Calculated properties

At the r²SCAN on HSE06 geometries level, B on Si's site next to Ge on Si's site in 4H-SiC [P63mc] (4H polytype, charge 0, spin 1/2, on the hexagonal site of Si and the hexagonal site of Si, about C1 symmetry, nucleus: C with 4 Si at 1.89 to 1.90 Å, 2.96 Å from the atom with the most spin) (remark: in a test radical the isotropic part was over 25% off the all-electron value) shows an isotropic ¹³C hyperfine coupling a of 16.7 MHz and an axial ¹³C hyperfine coupling b (A∥ = a + 2b) of 6.59 MHz.

According to r2SCAN, Ga on Zr's site next to Nb on Zr's site in monoclinic ZrO2 [P21/c] (in its lowest form at each charge) (remark: the supercell may bias an open shell's anisotropy; not checked against measurements) has a slope of the formation energy with tensile biaxial strain in the (001) plane (charge -1, Fermi level at the valence band top) of 147 meV/% and a slope of the formation energy with tensile strain under uniaxial stress along [100] (charge -1, Fermi level at the valence band top) of -12 meV/%.

At the CCSD(T)//ωB97X-D3(BJ) level, the exchange reaction ReCl5(g) + AlI3(g) → ReCl4I(g) + AlClI2(g) (remark: not checked against measurements; strong spin-orbit coupling is left out) shows a reaction enthalpy at 298 K of -32.1 kJ/mol.

At the HSE06 on r²SCAN geometries level, an O atom (bonded to 2 In and 1 Ga; 2.43 Å from the defect) at an O vacancy holding two H (charge 0; as two H on metals; the missing O was bonded to 2 Ga; nearest metals Ga at 1.7 Å, Ga at 1.9 Å, Ga at 2.6 Å, In at 3.4 Å and In at 3.5 Å) in amorphous oxide of In and Ga in the atomic ratio 1:2 (remark: such values missed their lab check; a learned potential made the glass; includes a lasting rearrangement of the glass) shows a quadrupole coupling C_Q of ¹⁷O of 5.68 MHz.

According to BEEF-vdW on rev-vdW-DF2 geometries, an ordered monolayer of the phosphonic acid C11H25O3P (R-PO(OH)2 → RPO3H* + ½ H2, R = undecyl) on clean NiAl(110) (molecules packed at 3.46 per nm², 2 to a cell) (remark: this kind of calculation missed its lab check; such changes were mostly too negative) has a change in work function on coating of -1.62 eV.

According to LAK on r²SCAN geometries, a Ga atom (bonded to 4 O; 3.19 Å from the defect) at an O vacancy holding one H (charge +1; as H on metal; the missing O was bonded to 1 In, 1 Ga and 1 Zn; nearest metals Ga at 1.8 Å, Zn at 2.3 Å, In at 2.6 Å, Ga at 3.2 Å and Zn at 3.3 Å) in amorphous In-Ga-Zn oxide (In:Ga:Zn = 1:2:1) (remark: such values missed their lab check; a learned potential made the glass) has a quadrupole coupling C_Q of ⁷¹Ga of -9.2 MHz.

At the optB88-vdW//rev-vdW-DF2 level, the SiH3Cl* → SiH3* + Cl* step on CsCl-type RuSi(110) with Ru/Si termination and a PF3 precoverage of 3.1 nm⁻² (supercell area of 0.97 nm²) (remark: the same calculation in rev-vdW-DF2 missed its lab check on clean surfaces' barriers; it may split as it lands; the barrier may be too high, as the path starts above the reactants' lowest state) shows an activation barrier from the adsorbed reactant of 0.66 eV.

At the rev-vdW-DF2 level, the band of the rock of CH3 bonded to C (mixed with the rock of CH2 bonded to C and O; the highest in wavenumber of 3 such; one mode per cell) at the reacting site after the step O-H* + SiMe3(OEt) → O-SiMe2(OEt)* + CH4 on amorphous SiO2 with 4.1 OH per nm² (1.5 nm² cell) (remark: such values missed their lab check in r2SCAN+rVV10; one small patch, and a learned potential made the glass; the product may have lower forms) shows a harmonic wavenumber of 1140 cm-1.

According to HSE06, the In_As point defect near the HfO2/In-terminated InAs(001) heterointerface (d = 8.2 Å from interface 1 on the InAs side, upper InAs (001) face with cation termination contacting HfO2, 4×In coordination) (remark: one site in one model; this method missed its lab check) has an isotropic In-115 hyperfine coupling of the atom with the most spin (charge state -1) of -83.6 MHz.

At the ωB97M-V/SMD//B3LYP-D4 level, H3O⁺-assisted cleavage of the Ti–O bond by HF in water for the TiF3-OTi(OH)3 cluster model of TiO2 (explicit solvation by 3 extra waters, 1 molar etchant in preassociated form, bond from metal to entering group formed first) (remark: this method missed its lab check; includes the metal's uptake of water; the metal may hold too few waters; forms with a further bridge, which can be much lower, were left out) shows a Gibbs energy of the reactant complex relative to the separated reactants (25 °C) of -67.7 kJ/mol and a Gibbs energy of the product complex relative to the separated reactants (25 °C) of -77.7 kJ/mol.

At the ωB97X-D3(BJ) level, gas-phase MoOCl3 + (CH3)2NNH2 ⟶ MoO(CH3N(CH3)NH)Cl2 + HCl shows a Mo-Cl distance (reacting bond in the first reactant) of 2.24 Å, a Mo-Cl Mayer bond order (reacting bond in the first reactant) of 1.09, a Hirshfeld charge on the Mo in the first reactant of 0.76 e, a H-N distance (reacting bond in the second reactant) of 1.01 Å and a H-N Mayer bond order (reacting bond in the second reactant) of 0.99.

According to r²SCAN + one-dimensional multiphonon theory with HSE06 coupling, Bi at the Sn position (Bi_Sn) in rutile O2Sn [P4_2/mnm, #136] (net spin moment: 0 μB for charge +1, 1 μB for charge 0) (remark: other routes probably dominate; such values missed their lab check badly, and real capture can be far faster) has a direct multiphonon capture cross-section at 300 K (hole capture at charge 0) of 2.8e-19 cm².

According to RPBE on rescaled r²SCAN geometries, an unsupported (101) film with a thickness of 0.38 nm, made of NW2 [I4_1/amd, #141] (6-atomic-layer slab, W-terminated on both sides, each cut 0.94 Å above the next N/W layer, transport along [1-1-1] at 300 K) (remark: not checked against measurements) has a ballistic conductance per width of 5.20 G₀/nm, a ballistic conductance per cross-sectional area of 1.06 ×10¹⁵ S/m², a ratio to the bulk's ballistic conductance per area of 1.30 and a ratio to the bulk's conductivity (at the same constant relaxation time) of 0.896.

At the HSE06 level, interstitial Pd (Pd_i) in C-type La2O3 (remark: a lower state may be missing; the guest may have taken a host atom's site; less sure for a partly filled d or f shell; r2SCAN misplaces the host's 4f levels; a charge may not be stable; the host's gap may be too narrow; this method missed its lab check) shows a transition level above valence band (-2/-3) of 4.78 eV and a transition level below conduction band (-2/-3) of 0.16 eV.

According to r²SCAN+rVV10 + SOC, As_Ga point defect in suspended monolayer GaS (remark: such values missed their lab check) has a transition level above valence band (+2/+1) of -0.07 eV, a transition level below conduction band (+2/+1) of 2.87 eV, a transition level relative to the vacuum level (+2/+1) of -6.56 eV, a transition level above valence band (+1/0) of 0.57 eV, a transition level below conduction band (+1/0) of 2.23 eV and a transition level relative to the vacuum level (+1/0) of -5.92 eV.

According to ωB97M-V/SMD//B3LYP-D4, the transition state in the aqueous oxidation of the Ge-Sn bond of GeH2(OH)-SnH3 (a cluster model of GeSn) by peracetic acid (3 further explicit waters, etchant at 1 mol/L, one-step oxidation; at this point: Ge-O forms, Sn-O forms, Ge-Sn breaks, O-O breaks and H transfer) has a Ge-Sn Wiberg bond order (bond to the leaving group) of 0.75, an intrinsic atomic orbital charge on the central Ge of 0.65 e, an intrinsic atomic orbital charge on the leaving Sn of 0.64 e and a Ge-O Wiberg bond order (forming bond) of 0.37.